[r2SCAN+rVV10] atomic H adsorbed on Ru(0001), with a quarter layer of O in hcp hollows (2×2), coverage of 0.99 nm⁻²: shortest H(adsorbate)-Ru(surface) bond length = 1.87 Å